First-principles data

## Ge$_4$Se$_3$S [P$\bar{1}$]
HSE06 + SOC results
undoped Seebeck coefficient (900 K): -422 μV/K

## β-distrontium silicate [P2$_1$/c]
DFT (r2SCAN) results
mean on site force constant (Sr): 119 N/m
mean on site force constant (Si): 749 N/m
mean on site force constant (O): 251 N/m

## Mg$_2$Al$_2$S$_5$ [P$\bar{3}$m1]
r2SCAN+rVV10 results
remark: without LO-TO splitting
highest zone-center phonon frequency: 595 cm-1

## SbO(AsO$_4$) [C2/c], 300 K
DFT (r2SCAN) results
lattice thermal conductivity (a): 7.8 W/(m K)
lattice thermal conductivity (b): 7.6 W/(m K)
lattice thermal conductivity (c): 12 W/(m K)